Computed values

According to DFT-r2SCAN, Pt10Au5B2 (P31m) has an average volume per atom of 15.1 A^3/atom. According to DFT-r2SCAN, Lu2Mn3O7 (Pnnm) has a K<sub>0</sub> of 162 GPa. At the DFT-r2SCAN level, YCu2Al5 (Immm) shows a D<sub>calc</sub> of 4.37 g/cc, a ΔE vs. competing phases of 12 meV atom⁻¹, a cohesive energy of 4.11 eV atom⁻¹ and a DOS at E<sub>F</sub> of 0.27 per eV per atom. According to HSEsol, triclinic Ga<sub>5</sub>V<sub>4</sub>O<sub>16</sub>(PO<sub>4</sub>)·H<sub>2</sub>O (No. 1) has a theoretical band gap of 5.30 eV. At the DFT-r2SCAN level, a L10 PtHg(1 0 1) slab shows an electron work function of 4.91 eV. According to DFT-r2SCAN, a monoclinic Be<sub>2</sub>GaSi<sub>2</sub>N<sub>5</sub>(1 0 1) slab (No. 4) has a surface energy σ of 2.04 J/m2. At the DFT-r2SCAN level, a rhombohedral Co<sub>18</sub>Ni<sub>14</sub>IrCu<sub>11</sub>(0001) slab (No. 160) (remark: on the second side of (0001), next to Cu) shows a DFT-r2SCAN energy of side-by-side CH<sub>4</sub> dissociation products of 0.68 eV. According to DFT-r2SCAN, trigonal ThTe<sub>2</sub> (No. 164) has an elastic shear modulus of 9 GPa and a Young's modulus (Y) of 22 GPa. According to DFT-r2SCAN, tetragonal RbPtGa<sub>6</sub> (No. 123) has a K<sub>0</sub> of 62 GPa. At the DFT-r2SCAN level, a triclinic CsNiPd<sub>14</sub>BS<sub>2</sub>(0 0 1) slab (No. 1) shows an E<sub>ads</sub>(H) from r2SCAN of -0.18 eV. According to r2SCAN+U, triclinic Ni<sub>7</sub>Rh<sub>2</sub>O<sub>10</sub> (No. 2) has a K<sub>0</sub> of 193 GPa. According to DFT-r2SCAN, Sc3Ti5N5 (C2/m) has an average volume per atom of 12.4 A^3/atom. According to HSE06, as a correction to r2SCAN+rVV10, the (11-20) surface of rhombohedral CsGeBr3 (R3m) (against: TiO2) (remark: about 0.3 eV less on a face of like energy) has an E<sub>vac</sub> − E<sub>VBM</sub> (HSE06) of 5.05 eV and an EA (HSE06) of 3.65 eV. At the DFT-r2SCAN level, orthorhombic WSiO<sub>5</sub> (No. 33) shows an average volume per atom of 14.3 A^3/atom. According to DFT-r2SCAN, hexagonal ReB2 (P63/mmc) has a D<sub>calc</sub> of 12.68 g/cc, a ΔE vs. competing phases of -91 meV atom⁻¹, a cohesive energy of 7.03 eV atom⁻¹ and a DOS at E<sub>F</sub> of 0.20 per eV per atom. In experiments on it, the density is 12.7 g/cm³. At the DFT-HSE06 level, trigonal Sr<sub>6</sub>Cr<sub>2</sub>Ge<sub>3</sub>WO<sub>18</sub> (No. 164) shows a theoretical band gap of 3.04 eV. According to DFT-r2SCAN, a trigonal NiPt<sub>3</sub>Al<sub>6</sub>(11-20) slab (No. 156) (ISPIN = 1) has an electron work function of 4.86 eV. According to DFT-HSE06, rhombohedral Ba<sub>7</sub>Zr(BO<sub>3</sub>)<sub>6</sub> (No. 148) has a theoretical band gap of 5.80 eV. According to DD-r2SCANH with spin-orbit coupling, orthorhombic Cs<sub>2</sub>Rb<sub>2</sub>PdTe<sub>2</sub>Cl<sub>2</sub> (No. 63) has a theoretical band gap of 1.52 eV. According to rev-vdW-DF2, rhombohedral SmBr<sub>2</sub>F (No. 160) has an E<sub>f</sub> of -2.72 eV atom⁻¹. At the DFT-r2SCAN level, a monoclinic RhPt<sub>3</sub>Sb<sub>4</sub>(0 1 1) slab (No. 10) shows a surface energy σ of 0.70 J/m2. At the DFT-r2SCAN level, a trigonal Na<sub>6</sub>Ti<sub>14</sub>N<sub>21</sub>(0001) slab (No. 147) shows an electron work function of 1.42 eV. At the DFT-r2SCAN level, trigonal HfCo<sub>2</sub>Ni<sub>6</sub>Pt<sub>19</sub>Ag<sub>6</sub>Au<sub>2</sub> (No. 164) shows an E<sub>f</sub> of -0.18 eV atom⁻¹. According to DFT-r2SCAN, triclinic Li<sub>2</sub>Mo<sub>3</sub>Se<sub>4</sub> (No. 1) has a K<sub>0</sub> of 61 GPa.